DFT results

compound & space group & system & method & result & expt. \\
\hline
Ge2O7Pb2Sr & R-3c, no. 167 & (01-12) face & r2SCAN & surface formation energy 0.61 J m-2 & - \\
BBe2CuS4 & I-42m, no. 121 & temperature: 300 & HSE06 & largest eigenvalue of the κl tensor at 300 K (HSE06 + BTE) 22.23 W/mK; average isotopically pure lattice thermal conductivity at 300 K (BTE, HSE06) 21.60 W/mK; four-phonon scattering rate normalized to the total rate for heat-carrying phonons at 300 K (BTE at the HSE06 level) 6.3 %; phonon mean free path at which the normalized cumulative κL reaches 0.5 (BTE with HSE06, T = 300 K) 192.7 nm; κL along a at 300 K (HSE06, BTE) 20.67 W/mK; bb component of the lattice thermal conductivity tensor at 300 K (BTE with HSE06 force constants) 20.67 W/mK & - \\
Li10Au3Zn4GaAl2As10 & C2 & (111) surface & r2SCAN & surface formation energy 0.54 J m-2 & - \\
MoRe & P42/mmc, no. 131 & - & r2SCAN & atomic volume 15.3 Å3/atom & - \\
Sc2B2Se & P-6m2 & - & r2SCAN & atomic volume 13.7 Å3/atom & - \\
As2Se3 & C2/m & carriers: electrons & HSE06 with spin-orbit coupling where it matters, over all directions & me* 0.18 m0 & As2Se3 (phase not stated): electron mass 0.36 m_e \\
orthorhombic Ga2Se3 & Imm2, no. 44 & (1 3 0) face & r²SCAN+rVV10 & surface formation energy 0.49 J m-2 & - \\
Be2PtS3 & P-4m2, no. 115 & - & HSE06 & net magnetic moment μ 0.00 Bohr magnetons per atom & - \\